At the r²SCAN level, Sr$_8$In$_2$Sn (C2/m, No. 12) shows a number of 5p electrons per tin atom in filled states of 4.3 and an occupied Sn 5p band center relative to the Fermi level of -1.62 eV.
At the r2SCAN+rVV10 level, monoclinic K2CeAcTe4 (P2/m, monoclinic) shows a number of 5f electrons per actinium atom in filled states of 0.4, a centre of gravity of the occupied Ac 5f states with respect to the top of the valence band of -2.56 eV, a number of 5s electrons per tellurium atom in filled states of 1.7, a centre of gravity of the occupied Te 5s states with respect to the top of the valence band of -10.29 eV, a number of 5p electrons per tellurium atom in filled states of 4.8 and a centre of gravity of the occupied Te 5p states with respect to the top of the valence band of -1.90 eV.
At the r²SCAN level, Aurivillius-phase BaBi$_2$Nb$_2$O$_9$ shows a number of 4d electrons per niobium atom in filled states of 2.5, a centre of gravity of the occupied Nb 4d states with respect to the top of the valence band of -3.83 eV, a number of 2p electrons per oxygen atom in filled states of 5.0 and a centre of gravity of the occupied O 2p states with respect to the top of the valence band of -2.52 eV.
According to r²SCAN, Sr$_2$AuZn$_3$Ge$_4$ (P$\bar{4}$m2, No. 115) has a number of 5d electrons per gold atom in filled states of 9.7, an occupied Au 5d band center relative to the Fermi level of -4.94 eV, a number of 3d electrons per zinc atom in filled states of 10, an occupied Zn 3d band center relative to the Fermi level of -7.62 eV, a number of 4s electrons per germanium atom in filled states of 1.7 and an occupied Ge 4s band center relative to the Fermi level of -8.45 eV.
At the r2SCAN+rVV10 level, Ba$_2$GaGeN (P2$_1$/m, No. 11) shows a number of 4s electrons per germanium atom in filled states of 1.5, a centre of gravity of the occupied Ge 4s states with respect to the top of the valence band of -7.72 eV, a number of 4p electrons per germanium atom in filled states of 3.5, a centre of gravity of the occupied Ge 4p states with respect to the top of the valence band of -1.42 eV, a number of 2p electrons per nitrogen atom in filled states of 4.5 and a centre of gravity of the occupied N 2p states with respect to the top of the valence band of -2.16 eV.
According to r²SCAN, Sr$_2$AgZn$_3$ (Cm, No. 8) has a number of 4d electrons per silver atom in filled states of 9.9, an occupied Ag 4d band center relative to the Fermi level of -5.02 eV, a number of 3d electrons per zinc atom in filled states of 10 and an occupied Zn 3d band center relative to the Fermi level of -7.31 eV.
According to r2SCAN+rVV10, PbInSnBr$_5$ (C2/c, No. 15) has a number of 6s electrons per lead atom in filled states of 2.0, a centre of gravity of the occupied Pb 6s states with respect to the top of the valence band of -7.18 eV, a number of 6p electrons per lead atom in filled states of 1.4, a number of 5s electrons per indium atom in filled states of 2.0, a centre of gravity of the occupied In 5s states with respect to the top of the valence band of -2.26 eV and a number of 5p electrons per indium atom in filled states of 0.8.
At the r²SCAN level, orthorhombic CeCo2GeN (Cmcm, orthorhombic) shows a number of 5d electrons per cerium atom in filled states of 2.1, an occupied Ce 5d band center relative to the Fermi level of -3.23 eV, a number of 4f electrons per cerium atom in filled states of 1.1, an occupied Ce 4f band center relative to the Fermi level of -0.88 eV, a number of 3d electrons per cobalt atom in filled states of 7.7 and an occupied Co 3d band center relative to the Fermi level of -2.12 eV.
According to r²SCAN, Rh$_4$Zn$_2$GaSi (P4/mmm, No. 123) has a number of 4d electrons per rhodium atom in filled states of 8.6, an occupied Rh 4d band center relative to the Fermi level of -2.96 eV, a number of 3d electrons per zinc atom in filled states of 10, an occupied Zn 3d band center relative to the Fermi level of -7.60 eV, a number of 4s electrons per gallium atom in filled states of 1.2 and an occupied Ga 4s band center relative to the Fermi level of -7.87 eV.
At the r²SCAN level, Nb4C2BiAs (P-6m2) shows a number of 6p electrons per bismuth atom in filled states of 3.3, an occupied Bi 6p band center relative to the Fermi level of -3.83 eV, a number of 4s electrons per arsenic atom in filled states of 1.5, an occupied As 4s band center relative to the Fermi level of -11.88 eV, a number of 4p electrons per arsenic atom in filled states of 3.6 and an occupied As 4p band center relative to the Fermi level of -3.95 eV.
According to r²SCAN, La2SnGe (P21/m) has a number of 5p electrons per tin atom in filled states of 2.7, an occupied Sn 5p band center relative to the Fermi level of -2.14 eV, a number of 4s electrons per germanium atom in filled states of 1.4, an occupied Ge 4s band center relative to the Fermi level of -8.23 eV, a number of 4p electrons per germanium atom in filled states of 2.8 and an occupied Ge 4p band center relative to the Fermi level of -2.16 eV.
According to r2SCAN+rVV10, Gd$_4$Po$_3$S$_4$ (C2/m, No. 12) has a number of 5d electrons per gadolinium atom in filled states of 1.8, a number of 4f electrons per gadolinium atom in filled states of 7.1, a centre of gravity of the occupied Gd 4f states with respect to the top of the valence band of -4.89 eV, a number of 6p electrons per polonium atom in filled states of 4.3, a centre of gravity of the occupied Po 6p states with respect to the top of the valence band of -1.76 eV and a number of 3p electrons per sulfur atom in filled states of 4.7.